DFT results

crystal, case, theory, remark, result
"slab model of the tetragonal HfO₂ (100) surface (P42/nmc, free-standing, 8 cation layers)", "ε_∥ = +1.5% (biaxial), both faces clean, (hkl) in the 3.6 × 3.6 × 5.2 Å setting", HSE06 on r2SCAN+rVV10 geometries, "not checked against measurements; the film left that phase as it relaxed, and what it became depends on the search", "excess energy per surface area (mean of both faces, relative to the equally strained crystal) 1.167 J/m²; energy relative to the bulk monoclinic (P21/c) phase without strain 510.1 meV per cation; magnitude of the difference between its faces' vacuum levels 0.00 eV"
homogeneous gas-phase protolytic reaction between MoF₆ and CH₃OH producing Mo(CH₃O)F₅ and HF, -, CCSD(T)//ωB97X-D3(BJ), the same calculation in ωB97M-V missed its lab check on transition metals' reaction enthalpies, reaction enthalpy at 298 K -46.1 kJ/mol